Calculated properties

According to r2SCAN+U, Ba4CaCu2V4F28 [C2] has an energy of formation of -3.38 eV/atom.

At the r²SCAN level, Gd2SiO5 [C2/c] shows an energy of formation of -3.57 eV/atom.